Simulation summary

SOGGA predicts that Fe3In (P63/mmc) has a net magnetization of 1.73 μB/atom. r2SCAN meta-GGA predicts that Fe2Pt3 (Fdd2) has a length of lattice vector a of 9.355 Å, a unit-cell parameter b of 13.03 Å and a c of 4.749 Å. MACE-MPA-0 (machine-learned potential) predicts that the Ba2Al(10-10) surface (P-62m) (thickness t = 22.7 Å) has a surface energy σ of 0.35 J m-2. HSE06 hybrid DFT predicts that Ca substituting for Na (site 4 of 4) in Na4MgGe2Se6 (C2) (1 in 8) (remark: doubtful: it includes the strain energy of another functional's geometry) has a substitutional energy of -0.54 eV. r2SCAN meta-GGA gives As at the N position (As_N) (site 1 of 7) in Al8N7P (Cm) (1-in-14 replacement) a length of lattice vector a of 21.74 Å, a unit-cell parameter b of 3.249 Å, a c of 5.676 Å, a ⟨d_NN⟩ (dopant site, 4-fold coordination) of 2.242 Å and an atomic volume change ΔΩ/Ω_0 of 5.702 %. HSE06 hybrid DFT gives Al substituting for Hg (site 2 of 2) in Hg2GeTe4 (I-4) (1 in 10) (remark: doubtful: it includes the strain energy of another functional's geometry) a substitutional energy of -0.31 eV. HSE06 hybrid DFT gives a neutral Ba vacancy in BaAu2O2 (I41/amd) (30-atom cell) a theoretical largest energy gap near the Fermi level of 2.334 eV and a theoretical E_gap (HOMO-LUMO) of 0.051 eV. HSE06 hybrid DFT gives the MgSiPAs(010) surface (Cc) (thickness t = 12.4 Å) a theoretical E_g (direct) of 1.684 eV.